Calculated properties

## As–Zr pair (neutral atoms, isolated), most stable electronic state found, E = 0 for the dissociated atoms
scalar-relativistic ωB97M-V results
remark: not checked against measurements
interaction energy (0.3 Å apart): 8395.2 eV
interaction energy (0.35 Å apart): 5668.4 eV
interaction energy (0.4 Å apart): 3919.4 eV
interaction energy (0.45 Å apart): 2812.4 eV
interaction energy (0.5 Å apart): 2087.5 eV
interaction energy (0.6 Å apart): 1117.4 eV

## a-In–Ga–Zn–O with cation ratio In:Ga:Zn = 1:3:6, O atom (bonded to 1 In, 1 Ga and 1 Zn; 3.11 Å from the defect) at an O vacancy holding one H (charge +1; as H on metal; the missing O was bonded to 2 In, 1 Ga and 1 Zn; nearest metals In at 1.8 Å, Zn at 2.2 Å, Ga at 2.2 Å, In at 2.5 Å and Zn at 3.4 Å)
r2SCAN results
remark: such values missed their lab check; a learned potential made the glass; includes a lasting rearrangement of the glass
quadrupole coupling C_Q of ¹⁷O: 4.51 MHz
field-gradient asymmetry η: 0.64

## dissociation of adsorbed MoCl₄ into adsorbed MoCl₃ and Cl on Mo(111)
rev-vdW-DF2 results
remark: it probably has a faster way to split; the saddle is mainly another motion than the bond's breaking; further bonds break past the saddle
Mo-Cl distance in the transition state (breaking bond): 2.63 Å
magnitude of the transition state's imaginary frequency (rigid slab): 32 cm-1
net Bader charge on the adsorbate in the transition state: -1.53 e
zero-point correction to the forward barrier: -0.01 eV

## c-silicon, interstitial cobalt atom, S = 1 center with charge +1, pseudo-Td symmetry
PBEsol on HSE06 geometries results
net spin on all the Co atoms: 1.30 electrons
net spin on all the Si atoms: 0.70 electrons

## 4H-SiC (P63mc), vacancy of Si, 4H polytype, charge -3, spin 1/2, on the quasi-cubic site of Si, about Cs symmetry, nucleus: C with 4 Si at 1.88 to 1.91 Å, 2.91 Å from the atom with the most spin, mean of 2 alike
r²SCAN on HSE06 geometries results
remark: in a test radical the isotropic part was over 25% off the all-electron value
isotropic ¹³C hyperfine coupling a: 18.4 MHz
axial ¹³C hyperfine coupling b (A∥ = a + 2b): 4.63 MHz

## atomic H adsorbed on amorphous SiO2 with 4.1 F per nm², coverage 0.69 per nm²
HSE06-D3//r²SCAN+rVV10 results
remark: not checked against measurements; distant slab atoms move, so it may depend on the cell's size; one small patch, and a learned potential made the glass; the surface is metastable, as it has a lower form; a bond of the surface opens
adsorption energy (negative if bound): -0.32 eV
adsorption energy (against half a free H2 molecule): 1.94 eV

## SiH2N(C(CH3)(NCH3))(CH3) adsorbed on Si-terminated MnP-type RhSi(011) (axes b < a < c)
optB88-vdW//rev-vdW-DF2 results
remark: the same calculation in rev-vdW-DF2 missed its lab check
formation energy (against CH4(g), NH3(g), SiH4(g) and H2(g)): 1.54 eV

## gaseous IrOBr, name: bromooxoiridium
ωB97M-V//ωB97X-D3(BJ) results
change in the cation's energy on relaxing from the neutral's geometry: -0.10 eV

## tungsten disilicide (WSi₂) (I4/mmm, No. 139), interstitial molybdenum diffusion
optB86b-vdW on r²SCAN geometries results
remark: not checked against measurements
migration barrier (within the (001) plane): 1.37 eV
upper bound on the migration barrier (in all three dimensions): 2.31 eV

## adsorbed RuO₃ on Ru(0001) with preadsorbed C at 3.9 atoms/nm², supercell area of 1.02 nm²
rev-vdW-DF2 results
remark: the layer rearranges into a higher form than its reference, and a lower one may exist; an adsorbed state may be short-lived; the search may have missed a lower arrangement of the layer
shortest bond from adsorbate Ru to surface Ru: 2.57 Å
shortest bond from adsorbate O to surface Ru: 2.03 Å
Ru-O bond length within the adsorbate: 1.81 Å

## gaseous Be(OH)2⁺, doublet, cation of: dihydroxoberyllium
ωB97X-D3(BJ) results
shortest Be-O distance (center to ligand): 1.357 Å
longest Be-O distance (center to ligand): 1.581 Å
O-Be-O angle: 176 degrees

## baddeleyite-type hafnium oxide, lead-for-hafnium substitution, charge -2, atom: Hf with 7 O at 1.95 to 2.26 Å, 4.0 Å from the defect
r2SCAN results
Bader charge of Hf (ground state): 2.62 e
change in the Bader charge of Hf (from the perfect crystal): -0.03 e

## a Ga vacancy near the interface of amorphous Al2O3 on amorphous InGa3Zn2O8, 2.2 Å into the amorphous InGa3Zn2O8 from interface 1
TASK results
remark: one site in one model; a metastable level in HSE06; the glass itself may hold the carrier; the defect moves or rebonds away from this site; includes a wider rearrangement of the stack; the same calculation in HSE06 missed its lab check
transition level above valence band of amorphous InGa3Zn2O8 (-1/-2): 0.95 eV

## gaseous SiF3Cl, name: chlorotrifluorosilane
ωB97X-D3(BJ) results
Hirshfeld charge on the Si atom: 0.59 e
Hirshfeld charge on each F atom: -0.18 e
Hirshfeld charge on the Cl atom: -0.07 e

## reactant complex of the gas-phase reaction Si(CH3)2(N(CH3)2)2 + cyclo[OSiH2OSiH2OSiH2] → Si(CH3)2(N(CH3)2)(OSiH2OSiH2OSiH2N(CH3)2), singlet; second reactant: a molecular model of a siloxane ring of three Si; surface modeled: silica
ωB97X-D3(BJ) results
Si-N distance (bond that the reaction breaks): 1.81 Å
Si-N Mayer bond order (bond that the reaction breaks): 0.83
Si-O distance (bond that the reaction breaks): 1.67 Å
Si-O Mayer bond order (bond that the reaction breaks): 0.98
Si-O distance (bond that the reaction forms): 3.14 Å
Si-O Mayer bond order (bond that the reaction forms): 0.02

## cleavage of the SiCl₂–CO bond in gas-phase SiCl₂(CO)
r²SCAN-D4//ωB97X-D3(BJ) results
remark: not checked against measurements
bond dissociation energy at 0 K: 0.08 eV

## H-covered Si(001)-2×1, reaction Si2H6(g) + H* → SiH3* + SiH4(g) (exchange with a surface group; the molecule's Si atom gives one of its own H atoms to the leaving group, and takes the surface's) at a surface Ge atom next to Si, 2.36 nm² cell
transition-state theory on ωB97M-V//r²SCAN+rVV10 results
remark: not checked against measurements; a higher saddle may lie on the way
log10 of the rate of crossing the barrier in s⁻¹ (from the gas at 1 Torr, per free site, 400 °C): -8.5
log10 of the rate of crossing the barrier in s⁻¹ (from the gas at 1 Torr, per free site, 600 °C): -5.8
log10 of the rate of crossing the barrier in s⁻¹ (from the gas at 1 Torr, per free site, 800 °C): -4.1
log10 of the rate of crossing the barrier in s⁻¹ (from the gas at 1 Torr, per free site, 1000 °C): -2.9
log10 of the rate constant of crossing the barrier in s⁻¹ (from the adsorbed state, 400 °C): -1.3
log10 of the rate constant of crossing the barrier in s⁻¹ (from the adsorbed state, 600 °C): 2.0

## Zn substituting for Si at the (011) twin boundary in C54 TiSi2, one solute atom per 1.13 nm², with a the shortest axis and c the longest
PBEsol results
remark: not checked against measurements
segregation energy from a substitutional site in bulk TiSi2 (negative if bound) (most stable site): -0.20 eV

## wurtzite ZnO (P63mc), N on O's site next to a vacancy of Zn, in its lowest form at each charge
HSE06 results
remark: not checked against measurements
lowest principal value of the elastic dipole (positive if it expands the crystal) (charge -2, Fermi level at the valence band top): 1.7 eV
middle principal value of the elastic dipole (positive if it expands the crystal) (charge -2, Fermi level at the valence band top): 3.8 eV
highest principal value of the elastic dipole (positive if it expands the crystal) (charge -2, Fermi level at the valence band top): 4.2 eV

## doubly H-occupied O vacancy in amorphous indium zinc oxide (In/Zn = 1/2), averaged over sites
HISS results
remark: a learned potential made the glass; not checked against measurements
lowest single-hop barrier (charge 0, H moves among the metals): 0.78 eV

## β-silicon nitride, interstitial carbon atom, charge state -2, at the N site coordinated by 3 Si at 1.73–1.74 Å
r2SCAN results
Bader charge of N (one atom 0.8 Å from the defect's centre): -1.80 e
Bader charge of Si (one atom 1.8 Å from the defect's centre): 3.04 e
Bader charge of Si (one atom 2.1 Å from the defect's centre): 3.01 e
Bader charge of Si (one atom 2.2 Å from the defect's centre, the lower in value of 2 sorts there): 3.01 e
Bader charge of Si (one atom 2.2 Å from the defect's centre, the higher in value of 2 sorts there): 3.09 e
Bader charge of Si (one atom 2.5 Å from the defect's centre): 3.08 e

## the gas-phase dissociative ionization e⁻ + InCpMe2 → InMe2 + Cp⁺ + 2 e⁻
ωB97M-V//ωB97X-D3(BJ) results
remark: not checked against measurements
thermochemical threshold energy at 0 K: 10.90 eV

## gas-phase dissociative ionization e⁻ + SiMe3(OMe) → SiMe3⁺ + OCH3 + 2 e⁻
CCSD(T)//ωB97X-D3(BJ) results
remark: not checked against measurements
thermochemical threshold energy at 0 K: 11.36 eV

## amorphous La2O3 on amorphous SiO2, O atom (bonded to 2 Si at 1.63 Å with an angle of 155°; 1.0 Å into the amorphous SiO2 from the interface) in a stack
PBEsol ΔSCF on HSE06 geometries results
remark: atoms' shifts narrowly missed their lab check; one small model of the interface; includes this model's interface dipole
core-level O 1s binding-energy shift (relative to the mean line inside the amorphous La2O3): 3.24 eV
initial-state part of the O 1s shift (relative to the mean line inside the amorphous La2O3): 1.52 eV
final-state (screening) part of the O 1s shift (relative to the mean line inside the amorphous La2O3): 1.72 eV